CCSD(T)//ωB97X-D3(BJ) gives the ionizing collision of an electron with a free IrO2I2 molecule producing IrOI2 + O⁺ + 2e (remark: not checked against measurements; some of this molecule's thresholds have a large triples correction) a thermochemical threshold energy at 0 K of 16.97 eV.
ωB97M-V//ωB97X-D3(BJ) gives the LuBr2 + Br⁻ channel of DEA to gaseous LuBr3 (remark: not checked against measurements) a thermochemical threshold energy at 0 K of 1.28 eV.
B2GP-PLYP-D3(BJ)//ωB97X-D3(BJ) gives gaseous PCl5 (name: phosphorus pentachloride) a vertical ionization energy of 10.73 eV.
ωB97M-V//ωB97X-D3(BJ) predicts that the electron-induced heterolytic dissociation ZrF4(C2H4) → ZrF4⁻ + C2H4⁺ in the gas phase (remark: not checked against measurements) has a thermochemical threshold energy at 0 K of 10.01 eV.
r2SCAN on r2SCAN+rVV10 geometries predicts that a surface Al atom (bonded to 6 Ru and 4 Al, and to Cl of the adsorbate; 0.1 Å below the adsorbate-free surface's top heavy atom; one of 2 alike) beside reacted InCl3 (split into ClIn (on Ru) and 2 × Cl (on Al and Ru)) on clean RuAl(110) surface (areal coverage of 1.00 per square nanometer) (remark: other products may be lower) has a Bader charge of Al (ground state) of 1.94 e and a Bader charge of Al (with the core hole, counting its charge) of 0.62 e.
r2SCAN+rVV10 gives one Ne atom in SiCO glass without hydrogen (carbon content 9 at.%, represented by Si42C10O64) (at rest in the lowest-energy site of one cell, centered 3.03 Å from the nearest atom of the pristine glass, shortest contact Ne–O 3.04 Å) (remark: the glass is a bond-switching model) a Bader charge of Ne of -0.01 e, a largest displacement of an atom of the glass of 0.01 Å and a strain energy of the glass of 0.00 eV.
RPBE//r2SCAN+rVV10 gives the reaction N-H* + GaMe3 → N-GaMe2* + CH4 (first ligand exchange) on β-Si3N4 (0001) surface with NH2 and NH densities of 6.0 and 6.0 nm⁻², respectively (1.50 nm² supercell) (remark: r2SCAN+rVV10 missed its lab check on barriers) an activation barrier (from the adsorbed state) of 1.37 eV, a transition-state energy (relative to the separated reactants) of 1.28 eV and a reverse barrier (from the adsorbed products) of 1.61 eV.
HSE06 on r2SCAN geometries gives an In atom (neighbours O at 2.06, 2.12, 2.15, 2.20 and 2.31 Å; nearest metal In at 3.27 Å; 4.99 Å from the defect) at an O vacancy (charge +1; the missing O was bonded to 1 In and 3 Zn; nearest metals Zn at 1.9 Å, Zn at 2.0 Å, In at 2.2 Å, Zn at 2.4 Å and Ga at 3.4 Å) in amorphous form of InGaZnO4 (remark: not checked against measurements; a learned potential made the glass; it may ionize in a larger cell; this method's Ga and In couplings were 30 to 70% too small in two measured radicals; the isotropic part lacks core polarization; this form is never the stable one in HSE06) an isotropic ¹¹⁵In hyperfine coupling of 233 MHz, a principal ¹¹⁵In hyperfine value (smallest in size) of 230 MHz, a principal ¹¹⁵In hyperfine value (middle in size) of 231 MHz and a principal ¹¹⁵In hyperfine value (largest in size) of 238 MHz.
PBEsol ΔSCF on r2SCAN+rVV10 geometries gives a surface Zr atom (bonded to 6 O; 1.3 Å below the adsorbate-free surface's top heavy atom) beside reacted Cl2 (split into Cl (on Zr) and ClHO (with OH from the slab, on Zr)) on hydroxylated monoclinic ZrO2(-111), with 4.5 bridging OH per nm² (coverage 0.75 per nm²) (remark: its lab check passed, but had no case like this; other products may be lower; less sure for a transition metal in a compound) a core-level Zr 3d5/2 binding-energy shift (relative to the substrate's own line) of 0.36 eV.
DFT (PBEsol) predicts that Se-doped Cu Σ5 (210)[001] symmetric tilt grain boundary (fcc) (1 solute atom per 0.86 nm²) (remark: only its sign in r2SCAN was checked against measurements) has a Rice-Wang change in the work of separation per solute atom (negative if embrittling) (solute at its most stable site on either fracture surface) of -1.78 eV.
DD-PBE0 on HSE06 geometries gives C on O's site in HfO2 in Pca21 (charge +1, spin 1/2, on the O site with 4 Hf at a mean 2.18 Å, about C1 symmetry, nucleus: Hf with 7 O at 2.04 to 2.25 Å, 4.52 Å from the atom with the most spin) (remark: the electron may be partly the host's own) a net spin on the atom (in its Voronoi cell) of 0.005 electrons.
ωB97M-V/SMD//B3LYP-D4 predicts that the second intermediate in the aqueous cleavage of the In-O bond of [In(OH)3-OSi(OH)3]⁻ (a cluster model of a silicate of In) by HF (3 further explicit waters, etchant at 1 mol/L, a path on which the metal first binds the new group; at this point: with the bond whole and a new group other than water on the metal) has a In-O Wiberg bond order (bond to the leaving group) of 0.21, an intrinsic atomic orbital charge on the central In of 1.60 e, an intrinsic atomic orbital charge on the leaving O of -0.89 e and a In-F Wiberg bond order (new bond) of 0.42.
PBE0-D3(BJ) on r2SCAN+rVV10 geometries predicts that one Cl2 molecule in low-density non-crystalline SiO2 (guest in the most stable position of one cell, its centre 3.13 Å from the nearest atom of the empty glass, nearest guest–host pair Cl–O at 3.14 Å) (remark: not checked against measurements; the glass is a bond-switching model) has a solution energy (from the free gas, negative if bound) of -0.52 eV.
HSE06 hybrid DFT gives self-localized holes in the peroxide configuration (q = +2) in an amorphous In-Ga-O network with 1 In to every 1 Ga (on atoms within a few Å of an O site at the VBM, initially bonded to Ga (1.82 Å), Ga (1.88 Å) and In (2.26 Å)) (remark: a learned potential made the glass; not checked against measurements, and a related check on crystals missed; one site in one model) a transition level below conduction band (+2/0) of 1.87 eV and a transition level above valence band (+2/0) of 0.93 eV.
rev-vdW-DF2 on r2SCAN+rVV10 geometries gives one Na atom on freestanding single-layer h-BN with an isolated B monovacancy (remark: the same calculation in r2SCAN+rVV10 missed its lab check) a binding energy (at its deepest site, against the free atom, positive if bound) of 4.09 eV, an energy relative to the free atom (at the transition state for passing through) of -1.08 eV, an energy relative to an adatom on the pristine sheet (at its deepest site) of -3.94 eV and an energy relative to an adatom on the pristine sheet (at the transition state for passing through) of -0.92 eV.
HSE06 on r2SCAN geometries gives amorphous Si3N4 with one added Co atom (charge state q = -1, electron chemical potential at midgap, average over the cells' most stable sites) (remark: not checked against measurements; a learned potential made the glass; the guest binds to a flaw of the glass in some cells; this method may prefer other sites) a solution energy (against a free Co atom) of -1.91 eV.
transition-state theory on rev-vdW-DF2//r2SCAN+rVV10 gives the reaction Si(nBu)(OH)3 → C4H11O3Si* + H* (by O-H scission; Si(nBu)(OH)3 = butyltrihydroxysilane) on bare W(110) (1.13 nm² cell, gas at 10 Pa) (remark: this method missed its lab check on sticking probabilities; with estimated vibrations) a log10 of the reverse rate constant in s⁻¹ (250 °C) of -4.0 and a log10 of the reaction probability per collision (250 °C) of 0.0.
HSE06-D3//r2SCAN+rVV10 predicts that SiCl4 adsorbed on bare β-Ga2O3(010) (coverage 0.73 per nm², reacted: split into SiCl2 (on O) and 2 × Cl (on Ga), 2 Si-Cl bonds opened) (remark: not checked against measurements; the surface is metastable, as it has a lower form; other products may be lower) has a reactive adsorption energy from the gas (negative if exothermic) of -5.42 eV.
r2SCAN meta-GGA predicts that Sn at the coincidence interface of Mo(110) with Ti-terminated TiN(111) (one solute atom per 0.98 nm², matched at 14:13 surface cells, rotated by 0.8°, TiN strained by 0.2% and -2.7%) (remark: not checked against measurements; an idealized interface, with no sites tried inside the TiN) has a free-surface segregation energy from a substitutional site in bulk Mo (negative if bound) (solute on the Mo fracture surface) of -2.39 eV.
r2SCAN + transition-state theory with a kT/h prefactor predicts that a Si dangling bond back-bonded to three O atoms near the Si(001)/SiO2 interface, model 2 (2.6 Å into the amorphous SiO2 from interface 1, total charge 0, reaction: Si• + H2 → Si-H + H) (remark: one path at one site in one model; the reactants have a lower arrangement; the same calculation in HSE06 missed its lab check) has a log10 of the zero-point-corrected forward rate per second (at 125 °C) of 9.4 and a log10 of the zero-point-corrected forward rate per second (at 400 °C) of 11.1.
r2SCAN+rVV10 gives perovskite-phase SrTiO3 with Ba occupying 3 of the Sr sites in 4 formula units (lowest arrangement found, (001) film clamped to the lattice of SrVO3, space group P4mm, pseudocubic axes a ≤ b) (remark: not checked against measurements; functionals give different forms of the perovskite cell; for one orientation of the dopants) a lattice constant a of 3.818 Å, a lattice constant b of 3.818 Å, a lattice constant c of 4.273 Å, a volume per formula unit of 62.30 Å³ and a mean bond angle at the anions that join octahedra of 169.8 degrees.
r2SCAN meta-GGA gives an O atom (bonded to 3 In; to 4 In without the defect; 1.86 Å from the defect) at an O vacancy (charge +2; the missing O was bonded to 4 In; nearest metals In at 2.1 Å, In at 2.2 Å, In at 2.3 Å, In at 2.7 Å and In at 3.5 Å) in amorphous form of In2O3 (remark: such values missed their lab check; a learned potential made the glass; the structure isn't a minimum in HSE06; includes a lasting rearrangement of the glass) a quadrupole coupling C_Q of ¹⁷O of 6.45 MHz and a field-gradient asymmetry η of 0.26.
r2SCAN on HSE06 geometries gives the Al–vacancy complex (Al_Ti–V_O) in rutile titania in P42/mnm, no. 136 (charge +2, spin 1/2, about C1 symmetry, nucleus: Ti with 6 O at 1.87 to 2.18 Å, 2.18 Å from the atom with the most spin) a quadrupole coupling eQVzz/h of ⁴⁷Ti of -23.5 MHz and a net spin on the atom (in its Voronoi cell) of -0.019 electrons.
r2SCAN meta-GGA gives a Zn atom (bonded to 4 O; 3.67 Å from the defect) at an O vacancy holding two H (charge +2; as one H on metal and a hydroxyl; the missing O was bonded to 1 Ga and 3 Zn; nearest metals Ga at 1.8 Å, Zn at 2.1 Å, Zn at 2.3 Å, Zn at 2.8 Å and Zn at 3.3 Å) in amorphous In-Ga-Zn oxide (In:Ga:Zn = 1:3:6) (remark: such values missed their lab check; a learned potential made the glass; the structure isn't a minimum in HSE06) a quadrupole coupling C_Q of ⁶⁷Zn of 17.0 MHz and a field-gradient asymmetry η of 0.81.
HSE06 (relaxed in HSE06) gives an interstitial O2 molecule in amorphous In-Ga oxide (In:Ga = 1:2) (mean over sites beside voids, Fermi level at the conduction band minimum, against O2 gas) (remark: a learned potential made the glass; not checked against measurements, and a related check on crystals missed; without dispersion) a formation energy (charge 0) of 1.51 eV, a formation energy (charge -1) of 0.52 eV and a formation energy (charge -2) of -0.15 eV.
r2SCAN+rVV10 predicts that wurtzite ZnO with Sr on 33.3% of the cation sites (stress-free, one quasi-random Zn32Sr16O48 cell) (remark: this method missed its lab check) has an optical permittivity perpendicular to c of 3.97 and an optical permittivity along c of 3.96.
HSE06 + Boltzmann transport with a constant mean free path gives IrIn2 in Fddd (r2SCAN structure, axes a < b < c) (remark: the same calculation in r2SCAN missed its lab check) an apparent carrier density from the size of the mean Hall coefficient at 295 K of 5.73 ×10²² cm⁻³ and a Hall mobility at 295 K per nm of mean free path of 0.759 cm²/(V s).
harmonic transition-state theory on r2SCAN+rVV10//rev-vdW-DF2 gives CNH* → CN* + H* on Si/Ti-terminated Ti5Si3(0001) (remark: the same calculation in rev-vdW-DF2 missed its lab check on barriers; run without spin, with rev-vdW-DF2's change with spin added; the program warned about an electronic state) a log10 of the forward rate constant in s⁻¹ (200 °C) of 4.1, a log10 of the forward rate constant in s⁻¹ (300 °C) of 5.8, a log10 of the forward rate constant in s⁻¹ (400 °C) of 7.0 and a log10 of the backward rate constant in s⁻¹ (300 °C, per site at unit coverages) of -6.5.
RPBE on r2SCAN+rVV10 geometries predicts that tetragonal (P4mm) PbTiO3(001) sandwiched between short-circuited Pt(001) electrodes (17 cation planes thick, ending in PbO, fcc Pt strained to fit the film, abrupt single-domain model, with La in place of all the outermost cations at its top interface, polarized away from the top interface) (remark: the same calculation in HSE06 missed its lab check; a band edge is near the Fermi level in r2SCAN+rVV10, so carriers may spill into the film) has an electron barrier (interface that the polarization points away from) of 1.58 eV, an electron barrier (interface that the polarization points toward) of 0.79 eV, a hole barrier (interface that the polarization points away from) of 0.18 eV and a hole barrier (interface that the polarization points toward) of 0.97 eV.
r2SCAN meta-GGA predicts that Ga on Nb's site at the top of the slip by 1/2[1-11] on (110) in Nb in Im-3m (remark: not checked against measurements) has a segregation energy (on the site nearest the fault plane, negative if bound) of -0.044 eV and a change in the fault energy per 1% of sites (estimated for a dilute random solution) of 3.6 mJ/m².
r2SCAN ΔSCF gives Bi on Si's site next to interstitial N in diamond cubic Si in Fd-3m (charge +2, atom: Bi with 4 Si at 2.64 to 2.77 Å, part of the defect) (remark: such values missed their lab check, which had only other elements; one k-point can split like atoms by about 0.3 eV; the frozen core may make Bi's shifts too large) an initial-state part of the Bi 4f shift (relative to Bi on Si's site at charge +1) of 0.33 eV.
HSE06 hybrid DFT predicts that Cl on O's site in a stack of amorphous HfO2 between TiN(001) electrodes with 5.2 more O per nm² (mixed Hf/Ti site (1 Hf, 1 Ti), 2.3 Å from the electrode's outermost plane at interface 1, 8.6×10¹³ cm⁻²) (remark: one site in one model; only its sign was checked against measurements) has a shift of the electron barrier (positive if the effective work function rises) of -0.05 eV.